Simulation summary

| Compound | Symmetry | System | Theory | Remark | Result |
|---|---|---|---|---|---|
| [VCl<sub>2</sub>(H<sub>2</sub>O)<sub>4</sub>]⁺ dissolved in water | - | octahedral coordination, spin triplet | ωB97M-V/SMD//B3LYP-D4 with no outer waters | - | intrinsic atomic orbital partial charge on vanadium 1.39 e; mean IAO ligand charge ⟨q(Cl)⟩ -0.60 e; mean IAO fragment charge per aquo ligand 0.20 e; partial charge on the most positive H atom from intrinsic atomic orbital analysis 0.451 e; electron spin population at the vanadium centre 1.96 |
| monoclinic zirconium(IV) oxide | P2<sub>1</sub>/c, No. 14 | Vac<sub>Zr</sub>, charge -3, spin 1/2, about C1 symmetry, nucleus: O with 2 Zr at 2.06 to 2.12 Å and 1 O at 2.20 Å, with the most spin | HSE06 hybrid DFT | this charge is never the stable one | principal component of A(¹⁷O) with the smallest absolute value 75.2 MHz; oxygen-17 hyperfine interaction tensor eigenvalue with the middle absolute value 78.0 MHz; ¹⁷O principal hyperfine coupling constant (largest in magnitude) -285 MHz; core-polarization contribution to the ¹⁷O isotropic hyperfine coupling constant 104 MHz |
| 4H-carborundum | P6<sub>3</sub>mc, No. 186 | W<sub>Si</sub>, global-minimum configuration found for each charge state | DD-r2SCAN | not checked against measurements | ΔV<sub>rel</sub> (q = +2, E<sub>F</sub> = E<sub>V</sub>) 5.5 Å3; relaxation volume for q = +2, E<sub>F</sub> at the CBM 6.4 Å3; slope of defect formation energy vs. (001) biaxial tensile strain, charge state +2, Fermi level at VBM -256 meV/%; strain derivative of the defect formation energy under uniaxial tension along [100], charge state +2, Fermi level at the VBM -102 meV/% |
| the gas-phase reaction P(OEt)3 → P(OEt)2 + OEt | - | - | a collision-limit estimate on r2SCAN-D4//PBE0-D3(BJ) | not checked against measurements | log₁₀ of the upper-bound high-pressure-limit rate coefficient in s⁻¹ at 200 °C -18.5; log₁₀ of the upper-bound high-pressure-limit rate coefficient in s⁻¹ at 300 °C -11.6; log₁₀ of the upper-bound high-pressure-limit rate coefficient in s⁻¹ at 400 °C -6.7 |
| amorphous InGaZnO<sub>4</sub> with a low mass density of 5.24 g cm⁻³ | - | Zn atom (with a share of the trapped electrons; neighbours O at 2.01, 2.18 and 2.45 Å; nearest metal Ga at 2.50 Å; 1.44 Å from the defect) at an O vacancy (charge 0; the missing O was bonded to 2 Ga and 1 Zn; nearest metals Zn at 1.4 Å, Ga at 1.7 Å, Ga at 2.8 Å, Ga at 3.6 Å and In at 3.7 Å) | r2SCAN meta-GGA | a learned potential made the glass | excess s-electron population in the atomic sphere over that of the same atom in the absence of the defect 0.06 |
| bare Mo(110) slab | - | reaction [C4H9S]* + MoCp2H2 → H* + [C4H9S]MoH(C5H5)2* (MoCp2H2 = bis(cyclopentadienyl)dihydridomolybdenum) at a full inhibitor layer of butanethiol (bound by BuSH → C4H9S* + ½ H2; 5.9 per nm²), less one molecule per cell,, cell footprint 1.54 nm², gas pressure set to 10 Pa | transition-state theory on rev-vdW-DF2//r2SCAN+rVV10 | not checked against measurements; from a constrained structure, not a true saddle; the top may be a constrained point on the way into the layer; with estimated vibrations | Arrhenius activation energy for reaction from the adsorbed state (250 °C) 1.11 eV; base-10 logarithm of the unimolecular rate constant from the adsorbed state in s⁻¹ at 250 °C 1.3; log10(k_−1/s⁻¹) for the reverse step at 250 °C 4.1; log10 of the site-normalized forward reaction rate in s⁻¹ at 250 °C, treating the reaction as irreversible -8.0 |
| amorphous In-Ga-O with In:Ga = 3:1 | - | O atom (bonded to 2 In and 1 Ga; 2.83 Å from the defect) at an O vacancy holding two H (charge +2; as one H on metal and a hydroxyl; the missing O was bonded to 2 In and 2 Ga; nearest metals Ga at 2.0 Å, In at 2.2 Å, Ga at 2.2 Å, In at 2.7 Å and Ga at 3.4 Å) | HSE06 on r2SCAN geometries | such values missed their lab check; a learned potential made the glass | ¹⁷O QCC (C_Q) 5.97 MHz |
| anatase TiO2 with 2 W for Ti and 1 Ti vacancy in 8 formula units | - | lowest arrangement found, stress-free, space group P2 | r2SCAN+rVV10 | not checked against measurements | effective coordination number (ECoN) of Ti 5.6; maximum Ti displacement from the ideal position 0.17 Å; maximum O displacement from the ideal position 0.33 Å |
| amorphous Si3N4 with 4.3 NH2 and 4.3 NH per nm² | - | etch step (*N)2SiF2 + HF(g) → (*N)SiF3 + *NH (HF breaking the Si-N back bond, with a neighbouring group of the surface as the proton's relay; once the site has reacted with 1 HF), at the Si that starts bonded to F at 1.59, F at 1.60, N at 1.72 and N at 1.73 Å, whose 1.73 Å bond breaks, 1.16 nm² cell | r2SCAN+rVV10 | one patch of a glass that a learned potential made; one site of one small amorphous model; the surface is metastable, as it has a lower form | HOMO level of the slab before the etch step (E<sub>vac</sub> = 0) -5.00 eV; vacuum-referenced lowest unoccupied eigenvalue of the slab prior to the step -1.09 eV |
| a free-standing (111) film of 5 cation layers cut from monoclinic (P21/c) HfO2 | - | with 1 NH3 taken up on each face per 49 Å² cell | r2SCAN+rVV10 | not checked against measurements | mean bond length in cation plane 1 from each surface, averaged over both sides 2.116 Å; mean bond length in cation plane 2 from each surface, averaged over both sides 2.121 Å; mean bond length in cation plane 3 from each surface, averaged over both sides 2.123 Å |
| otherwise H-covered Si(001)-2×1 with rebonded SB steps | - | reaction GeH2(g) → GeH2* (addition to dangling bonds; the Ge atom bridges the two sites) at two neighbouring rebonded atoms at a step's foot (bare Si and bare Si), 4.73 nm² cell | RPBE//r2SCAN+rVV10 | not checked against measurements | reaction energy from separated reactants to product -2.91 eV |
| perovskite cell of 4 SrTiO<sub>3</sub> units with 1 of its strontium atoms replaced by zinc | - | stress-free, space group Pm, pseudocubic axes a ≤ b ≤ c | DFT-LDA | not checked against measurements | lattice parameter a 3.783 Å; b-axis lattice constant 3.814 Å; unit cell parameter c 3.915 Å; cell volume per formula unit 56.48 Å3; average inter-octahedral bond angle at the shared anions 156.9 deg; max(abs(α − 90°), abs(β − 90°), abs(γ − 90°)) 1.6 deg |
| gas-phase reaction YCp2(OiPr) → YCp2 + OiPr | - | - | PBE0-D3(BJ) | not checked against measurements | bond dissociation enthalpy at 298 K 466.8 kJ mol⁻¹; molar reaction entropy Δ_rS_m at 298 K and 1 bar 176 J/(mol K) |
| CH<sub>3</sub>C(CH<sub>2</sub>)NH<sub>2</sub> adsorbed on Al-terminated theta-CuAl<sub>2</sub>(001) | - | - | detailed balance with unit sticking on r2SCAN+rVV10//rev-vdW-DF2 | the same calculation in rev-vdW-DF2 missed its lab check on binding energies | log10 k<sub>des</sub> (s⁻¹) at 200 °C -2.9; log10 k<sub>des</sub> (s⁻¹) at 300 °C 0.9; log10 k<sub>des</sub> (s⁻¹) at 400 °C 3.5 |
| NH<sub>2</sub>F⁺ → NHF⁺ + H (gas phase) | - | - | ωB97M-V//ωB97X-D3(BJ) | not checked against measurements; a ground state's spin is unsure | dissociation energy at 0 K 5.12 eV |
| ferroelectric o-phase (Pca21) Hf<sub>0.5</sub>Zr<sub>0.5</sub>O<sub>2</sub> (111) layer between two grounded Ru (0001) contacts | - | 6 cation planes thick, ordered alloy, hcp Ru strained to fit the film, abrupt single-domain model, polarization counted from cubic fluorite, with 1/2 H added for each outermost cation at its top interface, polarized away from the top interface, at the interface that the polarization points toward | r2SCAN+rVV10 | not checked against measurements | 2D density of O(film)···Ru(electrode) close contacts 6.6 per nm²; shortest contact distance between film O and electrode Ru atoms 2.04 Å; interatomic distance averaged over O(film)···Ru(electrode) contacts 2.09 Å; 2D density of Zr(film)···Ru(electrode) close contacts 17.7 per nm²; shortest contact distance between film Zr and electrode Ru atoms 2.95 Å; interatomic distance averaged over Zr(film)···Ru(electrode) contacts 3.40 Å |
| [Pd(OH)<sub>3</sub>(H<sub>2</sub>O)<sub>3</sub>]⁺ dissolved in water | - | singlet state, octahedral geometry | ωB97M-V/SMD//B3LYP-D4 with no outer waters | - | orbital energy of the HOMO -11.130 eV; lowest unoccupied MO energy (orbital may be spatially diffuse) -1.336 eV; implicit solvation energy -342.1 kJ mol⁻¹; electric dipole moment with respect to the center of mass 5.51 D |
| substitutional copper on an tantalum site in a-Ta<sub>40</sub>W<sub>35</sub>Si<sub>25</sub> | - | site-averaged | r2SCAN meta-GGA | not checked against measurements; a learned potential made the glass; only 2 sites gave a value | ΔE<sub>sub</sub>, reference: bulk Cu, bulk Ta 1.08 eV |
| dried amorphous SiO<sub>2</sub> substrate with exposed, strained silicon sites and 1.4 × 10¹⁴ free OH groups per cm² | - | C atom (in C3H6O; bonded to 3 H and C; 0.2 Å above the adsorbate-free surface's top heavy atom) of reacted acetone (inserted into a surface Si-O bond), surface concentration Γ = 0.69 nm⁻² | r2SCAN ΔSCF on r2SCAN+rVV10 geometries | not checked against measurements; one small patch, and a learned potential made the glass; the surface is metastable, as it has a lower form; other products may be lower | core-level C 1s binding-energy shift (relative to C bonded to 3 H and C in gaseous acetone) -0.58 eV; initial-state part of the C 1s shift (relative to C bonded to 3 H and C in gaseous acetone) 0.34 eV; final-state (screening) part of the C 1s shift (relative to C bonded to 3 H and C in gaseous acetone) -0.92 eV |
| O vacancy in the vicinity of the a-In<sub>3</sub>GaZn<sub>2</sub>O<sub>8</sub>/a-Al<sub>2</sub>O<sub>3</sub> interface | - | at a depth of 0.4 Å in amorphous Al<sub>2</sub>O<sub>3</sub> from interface 1, 3-fold coordinated by Al | HISS | one site in one model; not converged with the cell's size; a lower structure may be missing; the same calculation in HSE06 missed its lab check | effective correlation energy U_eff at charge state +1 -2.15 eV |
| bare NiSi(010), in the setting Pnma, whose b is the shortest axis | - | surface Ni atom (bonded to H and 4 Si, and to B of the adsorbate; 0.3 Å above the adsorbate-free surface's top heavy atom; one of 2 alike) beside intact adsorbed B2H6, coverage 0.89 per nm² | RPBE ΔSCF on r2SCAN+rVV10 geometries | its lab check passed, but had no case like this; the thin slab distorts; the surface is metastable, as it has a lower form; at best metastable, as a reacted form is lower; a bond of the surface opens | Ni 2p3/2 BE shift from the substrate signal -0.71 eV |
| W(cyclo[CCHCHCHCH])Cp adsorbed on W(110) | - | - | optB88-vdW//rev-vdW-DF2 | the same calculation in rev-vdW-DF2 missed its lab check | formation energy E<sub>f</sub> with respect to solid tungsten and gaseous CH<sub>4</sub> and H<sub>2</sub> 8.37 eV |
| Ru(0001) (clean surface) | - | C atom (in C14H16Ru; bonded to 2 C and Ru, and to Ru of the surface) of reacted Ru(EtCp)2 (split into C14H16Ru (on Ru) and 2 × H (on Ru)), surface concentration Γ = 0.99 nm⁻² | RPBE ΔSCF on r2SCAN+rVV10 geometries | not checked against measurements; other products may be lower | C 1s chemical shift ΔE<sub>b</sub> against C with H, 2 C and Ru neighbours (the heavy ones at 1.43, 1.43 and 2.18 Å) in Ru(EtCp)2 vapour, corrected by adding the work function of the adsorbate-free substrate -0.74 eV |
| bare Cu(111) slab | - | tetrakis(dimethylamido)hafnium adsorbed on a full inhibitor layer of ethanol (bound by EtOH → C2H5O* + ½ H2; 4.7 per nm²), 1.48 nm² supercell | transition-state theory on r2SCAN+rVV10 | not checked against measurements; with estimated vibrations | log10 k<sub>des</sub> (k<sub>des</sub> in s⁻¹) for desorption of the intact molecule at 150 °C 12.7 |
| the gas-phase dissociation As(NH2)2 → As(NH2) + NH2 | - | - | r2SCAN-D4//ωB97X-D3(BJ) | not checked against measurements; a ground state's spin is unsure | bond cleavage energy at 0 K 2.71 eV |
| reaction ZnCl(NiPr<sub>2</sub>)(g) → ZnCl(g) + NiPr<sub>2</sub>(g) | - | - | ωB97M-V//ωB97X-D3(BJ) | not checked against measurements | bond cleavage energy at 0 K 3.03 eV |
| TiI(ads) + H(ads) → Ti(ads) + HI(ads) on Al-terminated Al<sub>3</sub>Ti(110) | - | - | rev-vdW-DF2 | - | stretched Ti-I bond length in the TS geometry (bond breaking) 4.70 Å; d<sub>TS</sub>(I-H), forming bond 1.71 Å; absolute value of the transition-state imaginary frequency, frozen slab 13 cm^-1; net adsorbate charge at the transition state from Bader analysis 0.35 e; E<sub>ZPE</sub>(TS) − E<sub>ZPE</sub>(IS) -0.06 eV |
| SiH on the Sc/Si-terminated ScSi(010) surface (c < a < b setting) | - | - | rev-vdW-DF2 | the program warned about an electronic state | net atoms-in-molecules (AIM) charge of the adsorbate -0.91 e; change in work function due to adsorption of one adsorbate per 1.16 nm² 0.47 eV; ω<sub>max</sub> of the adsorbate (harmonic) 1449 cm^-1 |
| wet-etch step in which HF in water breaks the Si-O bond of the SiO<sub>2</sub> cluster model Si(OSiH<sub>3</sub>)(OH)<sub>2</sub>-OSiH<sub>3</sub> | - | 1 further explicit water, etchant at 1 mol/L, an alternative to the lowest path found, associative path | ωB97M-V/C-PCM//B3LYP-D4 | this method missed its lab check | Gibbs free energy barrier at 25 °C (largest rise from the reactants or any preceding minimum) 93.2 kJ mol⁻¹ |
| hydrogenated amorphous silicon nitride (SiN:H) with 20% H (modelled as Si44N62H26) | - | reaction Si-N + HF → Si-F + H-N of one molecule with one Si-N bond, at one 1.8 Å bond picked as typical, with the attacked Si bonded to 4 N, and the leaving N to 3 Si at angles of 113° and 140° to the bond | PBE0-D3(BJ) on r2SCAN+rVV10 geometries | the glass is a bond-switching model | calculated E<sub>LUMO</sub> − E<sub>HOMO</sub> at Γ for the starting cell without the molecule 6.19 eV; calculated Γ–Γ gap of the periodic cell at the reactant-complex geometry 6.18 eV |
| hydrogenated amorphous silicon carbide (SiC:H) with 42% H (modelled as Si40C44H60) | - | reaction Si-C + H2 → Si-H + H-C of one molecule with one Si-C bond, at one 2.1 Å bond picked for a low product, with the attacked Si bonded to 4 C, and the leaving C to 4 Si at angles of 98°, 109° and 128° to the bond | PBE0-D3(BJ) on r2SCAN+rVV10 geometries | barely checked against measurements; the glass is a bond-switching model; other bonds change too; probably about 0.2 eV too low, to judge by coupled cluster on molecules | TS energy (relative to the isolated molecule and bare glass) 1.94 eV; barrier height from the molecule's lowest-energy configuration adjacent to the bond 1.18 eV |
| cubic PtAl | P2<sub>1</sub>3, No. 198 | freestanding 1.72 nm (110) film, atomic layers: 30, termination: Al on both faces, as-cut spacing to next Al/Pt layer: 0.65 Å | r2SCAN meta-GGA | - | N(E<sub>F</sub>) 0.291 states/(eV atom) |